Simulation summary

amorphous In-Zn oxide (In:Zn = 2:1), O atom (bonded to 2 In and 2 Zn; 3.12 Å from the defect) at an O vacancy with one H 3.7 Å away (charge -1; as H on metal; the missing O was bonded to 1 In and 2 Zn; the metals nearest to the vacant site are Zn at 1.7 Å, In at 1.8 Å, Zn at 1.8 Å, Zn at 3.0 Å and In at 3.4 Å)
functional: LAK on r2SCAN geometries
remark: such values missed their lab check; a learned potential made the glass; it may ionize in a larger cell; metals trap two of the electrons, and in HSE06 such forms are almost never as stable as charge +1
¹⁷O quadrupole coupling constant (C_Q): -1.63 MHz

amorphous gallium zinc oxide with an atomic Ga:Zn ratio of 2:1, O atom (neighbours Ga at 1.82 Å (which has 4 O), Ga at 1.94 Å (4 O), Zn at 2.02 Å (5 O); 3.71 Å from the defect) at interstitial H (charge -1; as H on metal; nearest metals Zn at 1.6 Å, Ga at 1.8 Å, Ga at 2.9 Å, Zn at 3.1 Å and Zn at 3.2 Å)
functional: r2SCAN
remark: such values missed their lab check; a learned potential made the glass; usually not the lowest form at this charge
¹⁷O quadrupole coupling constant (C_Q): 5.20 MHz
EFG asymmetry parameter η: 0.85